AgPd4Pt4 (I4/mmm, No. 139) / r2SCAN meta-GGA / density 15.86 g/cm³ / energy above competing phases 31 meV/atom / cohesive energy 4.67 eV/atom / states at Fermi level 1.41 per eV per atom